Calculated properties

Q: What does LDA give for the lead nickel nitride Pb2NiN2 (I4/mmm) (pressure: 8 GPa)?
A: The calculated bandgap is 0.00 eV.

Q: What does GW (G0W0@PBE) give for YScAl2O6 (P-3m1)?
A: The calculated bandgap is 5.79 eV.

Task: estimate the PBE+D3(BJ) result for TeSe (P3_221) (remark: doubtful: the gap is so narrow that the bands may be crossed or inverted).
Answer: calculated bandgap 0.11 eV
Experiment gives Se0.5Te0.5 (alloy, P3121) an optical gap of 0.75 eV (approximate, nominal composition, optical absorption).

Task: estimate the B3PW91 result for Sn2Ge3Si3 (P3m1) (at 2 GPa).
Answer: calculated bandgap 0.00 eV

Task: estimate the PBE result for the scandium aluminum nitride Sc5Al2N7 (R-3m).
Answer: calculated bandgap 0.29 eV

Task: estimate the GLLB-SC result for Al2Sc2GaYN6 (C2) (pressure: 6 GPa).
Answer: calculated bandgap 2.93 eV

Q: What does PBE give for a 2D sheet of SbVSe4 (uniaxial strain εyy = +0.8%, y in-plane and ⊥ shortest lattice vector)?
A: The calculated bandgap is 0.00 eV.

Task: estimate the PBEsol result for the magnesium tin oxide Mg2Sn3O5 (I-4m2).
Answer: calculated bandgap 0.00 eV